First-principles data

DD-PBE0 predicts that O interstitial in amorphous In-Zn-O (In:Zn = 1:3) (at a site where it rests at charge 0 as a peroxide ion, with O bonded to Zn at 1.94 Å, Zn at 2.09 Å, In at 2.42 Å, and O bonded to Zn at 2.01 Å, In at 2.16 Å, Zn at 2.50 Å) (remark: a learned potential made the glass; not checked against measurements, and a related check on crystals missed; a single hole may be bound too weakly; one site in one model) has an effective correlation energy U of -0.49 eV.